Computed values

Zn6SiGe2O12 [P1] by PBEsol -> hole eff. mass (directional harmonic avg.) 3.413 m_0, shear modulus (VRH average) 30.17 GPa, VRH Young's modulus 83.57 GPa, highest zone-center phonon frequency of the computed cell 905.0 cm⁻¹, formation energy referenced to the R-3 phases of Zn2SiO4 and Zn2GeO4 2.908 meV/atom, Poisson's ratio from the Hill-averaged bulk and shear moduli 0.385
LiCaAs [P4/nmm] by PBEsol (remark: doubtful) -> hole eff. mass (directional harmonic avg.) 0.314 m_0